DFT results

| compound | symmetry | functional | remark | result |
|---|---|---|---|---|
| tetragonal Hf2NbCN2 | I4mm, no. 107 | PET-OMAD-S (machine-learned potential) | - | lowest zone-centre optic mode frequency (negative when imaginary) 122.3 cm-1 |
| cubic Rb2PbCl6 (rubidium hexachloroplumbate) | Fm-3m, no. 225 | DFT (PBEsol) | - | Voigt–Reuss–Hill shear modulus 6.50 GPa; E_Hill 16.71 GPa; elastic stiffness c11 19.11 GPa; elastic stiffness c12 9.97 GPa; elastic stiffness c44 8.23 GPa |
| tetragonal YRu2Si2 (yttrium ruthenium silicide) | I4/mmm, no. 139 | DFT (PBE) | doubtful: it includes the strain energy of another functional's geometry | formation enthalpy -0.9 eV/atom |
| NiCuAl2 | P4/mmm | DFT (PBEsol) | - | formation enthalpy -0.5 eV/atom |